Calculated properties

| compound | symmetry | theory | remark | E_form [eV atom⁻¹] |
|---|---|---|---|---|
| LaEuV2O8 | I-4m2 | MS2 | doubtful: it includes the strain energy of another functional's geometry | -3.02 |
| BiSbSTe2 | R3m | r²SCAN+D3(BJ) | doubtful: it includes the strain energy of another functional's geometry | -0.24 |